We ran PBEsol on AuCuLa2Pt2Zn4 in P21/m (superlattice with a 2 + 2 repeat) and found that its V/N is 18.9 A^3/atom. When CoIrSc2 in Fm-3m is calculated with HSE06, the V/N is 16.5 A^3/atom.